Q: What does r2SCAN give for YTiNi$_{2}$ (P4/mmm)?
A: The average QTAIM atomic volume of Y is 15.8 Å^3, the average QTAIM atomic volume of Ti is 10.1 Å^3 and the average QTAIM atomic volume of Ni is 19.1 Å^3.

Task: estimate the r²SCAN shifted to the HSE06 gap result for CuHg$_{2}$BS$_{4}$ (I$\bar{4}$).
Answer: refractive index n (λ → ∞) 2.90, ion-clamped dielectric constant 8.43, index of refraction at 589 nm 3.25, long-wavelength Δn 0.229, optical birefringence at 589 nm 0.386 and direct absorption onset at α = 1 μm⁻¹ 1.27 eV

Task: estimate the r2SCAN result for UCoAl (P$\bar{6}$2m).
Answer: modulus of the U atomic spin moment with SO coupling 1.58 Bohr magnetons and net spin moment with SOC 1.50 μB per formula unit

Q: What does r²SCAN+rVV10 give for Tl$_{2}$Cd$_{3}$Cl$_{8}$ (C2/m)?
A: The electron effective mass m* is 0.55 m_0.

Task: estimate the r²SCAN+rVV10 result for C14H22CoN4O10 (P-1).
Answer: formation energy per atom -0.36 eV per atom

Q: What does r2SCAN give for Rh$_{2}$IrInB (P4/mmm)?
A: The number of electrons in occupied 5p states per In atom is 1.9, the barycentre of the filled part of the In 5p band referenced to the Fermi energy is -3.82 eV, the number of electrons in occupied 2p states per B atom is 2.4 and the barycentre of the filled part of the B 2p band referenced to the Fermi energy is -5.16 eV.

Task: estimate the r2SCAN result for Cu$_{4}$TiSe$_{4}$ (I$\bar{4}$2m).
Answer: average QTAIM atomic volume of Cu 14.9 Å^3, average QTAIM atomic volume of Ti 10.2 Å^3 and average QTAIM atomic volume of Se 26.9 Å^3

Q: What does r2SCAN give for Y$_{3}$Mg$_{3}$PtGa$_{2}$ (P$\bar{6}$2m)?
A: The number of electrons in occupied 4d states per Y atom is 2.2, the barycentre of the filled part of the Y 4d band referenced to the Fermi energy is -1.59 eV, the number of electrons in occupied 5d states per Pt atom is 9.3, the barycentre of the filled part of the Pt 5d band referenced to the Fermi energy is -3.23 eV, the number of electrons in occupied 4s states per Ga atom is 1.3 and the barycentre of the filled part of the Ga 4s band referenced to the Fermi energy is -6.07 eV.

Q: What does r²SCAN+rVV10 give for SrPdPtBi2 (P21/m)?
A: The spectral position of the reflectivity minimum is 480 nm and the reflectance at the dip is 32 %.

Task: estimate the HSE06 result for FeRh$_{2}$Pt (P4/mmm).
Answer: calculated bandgap 0.00 eV

Q: What does r2SCAN give for Hf$_{3}$Zr$_{3}$CoGa$_{2}$ (P$\bar{6}$2m)?
A: The V$_{zz}$ at the Ga nucleus is 9.03 ×10²¹ V/m², the η of the EFG at Ga is 0.00, the size of the Ga NMR quadrupolar coupling C$_{Q}$ is 37.3 MHz and the highest pure quadrupole resonance frequency of gallium is 18.7 MHz.

Task: estimate the r2SCAN result for YSc$_{3}$As$_{4}$ (Cmmm).
Answer: K$_{0}$ 88 GPa